DFT results

Compound  Symmetry  Case  Theory  Result
D022 Pt3V  -  -  r2SCAN meta-GGA  density ρ 17.93 g cm⁻³; energy above the lowest-energy combination of other phases -17 meV per atom; cohesive energy (E_coh) 5.95 eV/atom; total density of states (TDOS) at E_F 0.72 per eV per atom
C2HfN4  Pn-3m  -  r2SCAN+rVV10  heat of formation -0.43 eV/atom
HNa3S  Pm-3m  -  HSE06 hybrid DFT  calculated E_g (direct) 4.41 eV
ReAg3P2  P-6m2  wavelength: 633, thickness: 10  PBEsol, from the optical spectrum  intraband plasma energy ħω_p 4.59 eV